First-principles data

crystal; system; theory; remark; result
SiO2(101) surface (α-cristobalite) bearing 4.9 OH/nm² as single silanols; "reaction O-SiCl3* + H2O + H2O → O-SiCl2(OH)* + HCl + H2O (co-reactant's ligand exchange; following O-H* + SiCl4 → O-SiCl3* + HCl; the grafted Si is bonded to one O of the surface), 1.63 nm² supercell"; r²SCAN+rVV10; "this method missed its lab check on barriers; a higher saddle may lie on the way"; "energy barrier measured from the adsorbed state 0.62 eV; transition-state energy relative to the separated reactants -0.93 eV; Eb,rev from an intermediate state 0.47 eV; overall energy barrier including desorption (largest rise from any state to a later one) 1.41 eV"
Si(100)-(2×1) surface with one NH2 and one H per dimer and all NH2 groups aligned on one side of the row; reaction N-H* + SiMe3(NMe2) → N-SiMe3* + HNMe2 (SiMe3(NMe2) = (dimethylamino)trimethylsilane), surface cell area 1.18 nm²; ωB97M-V//r²SCAN+rVV10; r2SCAN+rVV10 missed its lab check on barriers; "reaction barrier from the adsorbed state 1.35 eV; transition-state energy relative to the separated reactants 0.73 eV"